SnGe2O6 in C2/c, (001) surface, 8.0 Å film by DFT-PBE -> valence band maximum below the vacuum level 7.01 eV
Ca₂NH(101̄0) in P3̄m1, #164, 12.0 Å thick film by DFT (LDA) -> valence band maximum below the vacuum level 2.30 eV
NaCl-type LiI(110), 4.2 Å thick film by DFT-PBEsol -> valence band maximum below the vacuum level 5.96 eV [measured: LiI (Fm-3m): ionisation energy 7.3 eV (photoemission threshold)]
zinc-blende GaN in F-43m, (110) surface, 6.4 Å film by PW91 -> valence band maximum below the vacuum level 5.86 eV [measured: GaN (P63mc): ionisation energy 7.5 eV (p-type; sum of electron affinity and band gap)]